Calculated properties

* clean Mo(110), surface Mo atom (bonded to H and 10 Mo, and to Si of the adsorbate; level with the adsorbate-free surface's top heavy atom; one of 3 alike) beside reacted SiH3(NMe2) (split into C2H6NSi (on Mo) and 3 × H (on Mo)), surface coverage 0.89 nm⁻²: r2SCAN+rVV10 (remark: other products may be lower) bond distance R(Mo–H) 1.90 Å, shortest Mo–Mo bond length 2.68 Å, longest Mo–Mo bond length 3.28 Å, Mo–Si bond length to the adsorbate 2.47 Å